Simulation summary

Task: estimate the HSE12s result for AlCrCl₆ [No. 148].
Answer: hole conductivity effective mass (directional harmonic mean) 0.821 m_0, isotropic shear modulus μ (Hill approximation) 35.10 GPa, isotropic Young's modulus in the Voigt–Reuss–Hill (VRH) scheme 82.13 GPa, c11 75.85 GPa, c12 6.99 GPa and c13 29.15 GPa

Q: What does AM05 give for Ga₂Na₂SSe₃ [No. 5]?
A: The hole conductivity effective mass (directional harmonic mean) is 0.533 m_0.

Q: What does LDA (VWN) give for YCuOS [P4/nmm]?
A: The hole conductivity effective mass (directional harmonic mean) is 0.721 m_0.

Q: What does r²SCAN give for VAlO₄ [No. 63]?
A: The hole conductivity effective mass (directional harmonic mean) is 1.935 m_0, the isotropic shear modulus μ (Hill approximation) is 75.25 GPa, the isotropic Young's modulus in the Voigt–Reuss–Hill (VRH) scheme is 187.1 GPa, the polycrystalline Poisson's ratio ν (Hill average) is 0.243 and the isotropic aggregate V_P is 7.794 km/s.

Task: estimate the r²SCAN+D3(BJ) result for Mg2Zn3Se5 [R3m].
Answer: hole conductivity effective mass (directional harmonic mean) 0.424 m_0

Q: What does DFT-LDA give for Sn₃ScC₃N [No. 6]?
A: The hole conductivity effective mass (directional harmonic mean) is 0.395 m_0.

Task: estimate the r²SCAN result for Mg₂GeO₄ [No. 74] (remark: doubtful).
Answer: hole conductivity effective mass (directional harmonic mean) 2.453 m_0

Task: estimate the GGA-PBEsol result for Ca₃AlGa₂Si₂NbO₁₄ [No. 5] (remark: doubtful).
Answer: hole conductivity effective mass (directional harmonic mean) 3.413 m_0

Task: estimate the TASK result for AgRhSe2 [R3m] (remark: doubtful).
Answer: hole conductivity effective mass (directional harmonic mean) 0.561 m_0

Task: estimate the GGA-PBEsol result for ZnCdMg₂Se₄ [No. 156].
Answer: hole conductivity effective mass (directional harmonic mean) 0.388 m_0, isotropic shear modulus μ (Hill approximation) 16.16 GPa, isotropic Young's modulus in the Voigt–Reuss–Hill (VRH) scheme 43.90 GPa, c11 73.98 GPa and c12 42.07 GPa

Q: What does r²SCAN give for TaCu₃SeS₂Te [No. 8]?
A: The hole conductivity effective mass (directional harmonic mean) is 0.587 m_0, the frequency of the highest optical mode at Γ in the computed cell is 410.4 cm-1 and the E_mix (ref. Cu₃TaS₃Te and Cu₃TaSe₃Te, both R3m) is -0.232 meV atom⁻¹.

Task: estimate the DFT-LDA result for RbKI₂O₆ [No. 6].
Answer: hole conductivity effective mass (directional harmonic mean) 0.719 m_0 and frequency of the highest optical mode at Γ in the computed cell 696.8 cm-1